H/4H-SiC(0001) at a coverage of one H on every surface Si site, etch step (*C)3Si• + HCl(g) → (*C)3SiCl + H(g) (the dangling bond taking Cl from HCl), 0.98 nm² supercell by HSE06-D3(BJ)//r²SCAN+rVV10 (remark: on the hexagonally stacked one of this polytype's two terraces) -> lowest unoccupied orbital energy ε_LUMO of the slab relative to E_vac (post-step, any volatile product removed) -3.25 eV
OH-functionalized Si(100)-(2×1) with one OH/H pair on each dimer, identically oriented throughout the row, reaction O-H* + O-GaMe2* → (O)2GaMe* + CH4 (later ligand exchange; following O-H* + GaMe3 → O-GaMe2* + CH4; the grafted Ga is bonded to one O and one OH of the surface), 1.18 nm² surface cell by r²SCAN+rVV10 (remark: its k-points omit Γ, so the gap may be too wide) -> lowest unoccupied orbital energy of the slab on the vacuum scale after the step, once any gaseous product has left -3.09 eV
(101)-oriented alpha-cristobalite SiO₂ with a silanol number of 4.9 OH/nm2 (all single silanols), reaction O-H* + SnEt4 → O-SnEt3* + C2H6 (first ligand exchange), 1.63 nm² surface cell by HSE06-D3(BJ)//r²SCAN+rVV10 -> lowest unoccupied orbital energy of the slab on the vacuum scale after the step, once any gaseous product has left -0.92 eV
(111) surface of germanium with every outermost atom terminated by a single hydrogen atom, etch step (*Ge)GeBr3 → *GeBr + GeBr2(g) (GeBr2 leaving), 1.25 nm² supercell by HSE06-D3(BJ)//r²SCAN+rVV10 (remark: its k-points omit Γ, so the gap may be too wide) -> lowest unoccupied orbital energy ε_LUMO of the slab relative to E_vac (post-step, any volatile product removed) -3.35 eV
Si0.5Ge0.5(100), with OH on each dimer's Si and H on its Ge, on alternate sides of the row, etch step (*GeH)(*Si)2Si(OH) + HF(g) → (*GeH)(*Si)2SiF + H2O(g) (HF replacing OH), at the Si that starts bonded to O at 1.66, Si at 2.35, Si at 2.36 and Ge at 2.47 Å, whose 1.66 Å bond breaks, 1.22 nm² cell by HSE06-D3(BJ)//r²SCAN+rVV10 (remark: its k-points omit Γ, so the gap may be too wide; one random arrangement of the alloy) -> lowest unoccupied orbital energy ε_LUMO of the slab relative to E_vac (post-step, any volatile product removed) -3.29 eV
hydroxylated m-ZrO₂(1̄11) with 4.5 bridging OH per nm², reaction O-Ti(NMe2)3* + H2O → O-Ti(NMe2)2(OH)* + HNMe2 (co-reactant's ligand exchange; following O-H* + Ti(NMe2)4 → O-Ti(NMe2)3* + HNMe2; the grafted Ti is bonded to two O of the surface), 1.33 nm² surface cell by HSE06-D3(BJ)//r²SCAN+rVV10 -> lowest unoccupied orbital energy of the slab on the vacuum scale after the step, once any gaseous product has left -1.70 eV